First-principles data

With r²SCAN molecular dynamics, we obtain for a recoiling Ga atom in GaSb (F-43m) (bonded to 4 Sb, 144-atom cell at 0 K, kicked along [-1 1 0.2], 43° from pointing at a bonded neighbour, on a line that passes 0.6 Å from the Ga atom 4.3 Å ahead) a greatest kinetic energy of any other atom (after a recoil of 6.91 eV) of 1.1 eV, a greatest kinetic energy of any other atom (after a recoil of 7.57 eV) of 1.0 eV and a greatest kinetic energy of any other atom (after a recoil of 8.29 eV) of 1.1 eV.